DFT results

crystal, space group, theory, result
KSr₂AsI₂, "P6̄m2, no. 187", DFT-PBEsol, single-crystal elastic constant C13 11.68 GPa; single-crystal elastic constant C33 46.87 GPa; single-crystal elastic constant C44 13.63 GPa
AgCuCl₂, "R3m, no. 160", DFT-PBE, bulk modulus 37 GPa